{"compound": "film of CuS2(100) (Pa-3) on CoO(100) (Fm-3m)", "method": "r2SCAN+rVV10", "remark": "this method failed a lab check: work of separation", "interface separation energy [J/m2]": 1.10}
{"compound": "film of CaS(100) (Fm-3m) on Cu2CdSnS4(001) (I-42m)", "method": "r2SCAN+rVV10", "interface separation energy [J/m2]": 0.705, "minimum interfacial distance [Å]": 2.29, "interface dipole barrier [eV]": -0.842}
{"compound": "film of Cs(110) (Im-3m) on Mg(0001) (P6_3/mmc)", "method": "r2SCAN+rVV10", "interface separation energy [J/m2]": 0.523, "minimum interfacial distance [Å]": 3.68, "V_CPD [eV]": -1.72}
{"compound": "film of TaB2(0001) (P6/mmm) on ZnSiN2(010) (Pna2_1)", "method": "r2SCAN+rVV10", "remark": "this method failed a lab check: work of separation", "interface separation energy [J/m2]": 3.30}